| Crystal | System | Method | Remark | Result |
|---|---|---|---|---|
| one platinum atom incorporated on the silicon sublattice of NiSi at 2.5 Å below the Ni/Si-terminated (111) face | axis convention b < a < c | r2SCAN+rVV10 on rescaled rev-vdW-DF2 geometries | the same calculation in rev-vdW-DF2 missed its lab check on pure metals | substitution energy of Pt for Si relative to bulk Pt and bulk Si 1.12 eV; energy of the impurity at this site relative to the same kind of site 4.9 Å deep (negative means more stable here) -0.37 eV |
| Ru in place of one Co atom 4.0 Å below the ferromagnetic Co(0001) surface | - | RPBE on rescaled rev-vdW-DF2 geometries | the same calculation in rev-vdW-DF2 missed its lab check on pure metals | E_sub (Ru from Ru(s), Co to FM Co(s)) 0.67 eV |
| B in place of one Al atom 4.3 Å below the Al/Rh-terminated RhAl(110) surface | - | rev-vdW-DF2 | this method missed its lab check on pure metals | substitution energy E_sub with BH3 gas minus 3/2 H2 as the B reservoir and solid Al as the Al reservoir 1.73 eV |
| Cu in place of one Mo atom in the top plane of the Mo(111) surface | - | r2SCAN+rVV10 on rescaled rev-vdW-DF2 geometries | the same calculation in rev-vdW-DF2 missed its lab check on pure metals | substitution energy of Cu for Mo relative to bulk Cu and bulk Mo -0.16 eV |
| hydrogen incorporated at one lattice site of the silicon plane that terminates the (112) surface of tetragonal WSi2 | H sits at the side of the vacancy, whose formation is included | RPBE on rescaled rev-vdW-DF2 geometries | the same calculation in rev-vdW-DF2 missed its lab check on pure metals | substitution energy (H taken from gaseous ½ H2, Si returned to solid Si) 0.46 eV; energy of the impurity at this site relative to the same kind of site 4.4 Å deep (negative means more stable here) -1.80 eV |
| Cl in place of one Al atom in the top plane of the Al-terminated Al3Ta(110) surface | Cl relaxes off the site | rev-vdW-DF2 | this method missed its lab check on pure metals | reaction energy for substituting Cl for Al, consuming HCl(g) and yielding ½ H2(g) and Al(s) -0.25 eV; energy of the impurity at this site relative to the same kind of site 5.3 Å deep (negative means more stable here) -3.75 eV |
| bromine replacing one host atom in the outermost plane of the rhodium (111) surface | Br moves off-site on relaxation | r2SCAN+rVV10 on rescaled rev-vdW-DF2 geometries | the same calculation in rev-vdW-DF2 missed its lab check on pure metals; the slab may have a lower magnetic state; metastable, as the impurity lies lower away from the site | reaction energy for substituting Br for Rh, consuming HBr(g) and yielding ½ H2(g) and Rh(s) -0.43 eV; energy of the impurity at this site relative to the same kind of site 4.3 Å deep (negative means more stable here) -3.87 eV |
| one bromine atom incorporated on the nickel sublattice of NiAl at 2.1 Å below the Al/Ni-terminated (110) face | - | rev-vdW-DF2 | this method missed its lab check on pure metals; metastable, as a structure with a displaced host atom lies over 1 eV lower | formation energy of substitutional Br on the Ni site, with μ_Br from gas-phase HBr − ½ H2 and μ_Ni from ferromagnetic bulk Ni 3.86 eV; energy of the impurity at this site relative to the same kind of site 4.2 Å deep (negative means more stable here) -0.87 eV |
| Ti in place of one W atom 4.4 Å below the W(110) surface | - | rev-vdW-DF2 | this method missed its lab check on pure metals | substitution energy of Ti for W relative to bulk Ti and bulk W -0.87 eV |
| one fluorine atom incorporated on the tantalum sublattice of TaSi2 at 3.3 Å below the silicon-terminated (10-12) face | F moves off-site on relaxation | BEEF-vdW on rescaled rev-vdW-DF2 geometries | the same calculation in rev-vdW-DF2 missed its lab check on pure metals; a host atom moved far off its site; metastable, as the impurity lies lower away from the site | reaction energy for substituting F for Ta, consuming HF(g) and yielding ½ H2(g) and Ta(s) 4.29 eV; energy of the impurity at this site relative to the same kind of site 4.2 Å deep (negative means more stable here) -0.25 eV |
| F in place of one Nb atom 4.6 Å below the Nb(110) surface | F relaxes off the site | BEEF-vdW on rescaled rev-vdW-DF2 geometries | the same calculation in rev-vdW-DF2 missed its lab check on pure metals | reaction energy for substituting F for Nb, consuming HF(g) and yielding ½ H2(g) and Nb(s) 1.97 eV |
| Cl in place of one Si atom in the top plane of the Si-terminated C49-TiSi2(021) surface | axes a < c < b, Cl relaxes off the site | r2SCAN+rVV10 on rescaled rev-vdW-DF2 geometries | the same calculation in rev-vdW-DF2 missed its lab check on pure metals; the real surface would probably be partly covered by its own adatoms | reaction energy for substituting Cl for Si, consuming HCl(g) and yielding ½ H2(g) and Si(s) -1.62 eV; energy of the impurity at this site relative to the same kind of site 5.4 Å deep (negative means more stable here) -4.45 eV |